| formula | space group | functional | energy of formation [eV per atom] |
|---|---|---|---|
| tin(II) oxysulfate (Sn$_{2}$O(SO$_{4}$)) | P$\bar{4}$2$_{1}$c, No. 114 | r²SCAN | -1.45 |
| In$_{2}$V$_{3}$Cl$_{8}$ | C2/m, No. 12 | r2SCAN+rVV10 | -1.51 |
| Mg5Mo6O15 | I-4m2 | r²SCAN | -2.31 |
| KBiO(SO$_{4}$) | P$\bar{1}$, No. 2 | r²SCAN | -1.67 |
| Co$_{2}$OsGe$_{4}$Te$_{2}$ | Pbca, No. 61 | r²SCAN | -0.04 |
| NiRh3Al5O | I-4m2 | r²SCAN | -1.35 |
| TlLu$_{7}$Ge$_{4}$O$_{20}$ | Pc, No. 7 | r²SCAN | -2.89 |
| Zn$_{8}$In$_{3}$Ga$_{5}$O$_{20}$ | P6$_{3}$/mmc, No. 194 | r²SCAN | -1.83 |